Simulation summary

monoclinic CuSO4 [P21/m], sheet, 1-layer-thick film; rVV10 (remark: not the ground state); E_vac − E_CBM: 6.90 eV
HoCu2Si2 [I4/mmm]; DFT-HSE06; total magnetic moment per atom: 0.80 μB/atom
orthorhombic Al2CuPd2Y3Mg (010) [Amm2], film thickness 18.5 Å; PET-MAD-S 1.6 (machine-learned potential); surface formation energy: 1.53 J/m2
TiNbCN [I41md], (110) surface, 6.1 Å film; DFT-r2SCAN; average distance from each atom to its closest neighbor: 2.035 angstrom; extent of the slab's atomic coordinates along the surface normal: 4.660 angstrom; minimum nearest-neighbour distance: 1.988 angstrom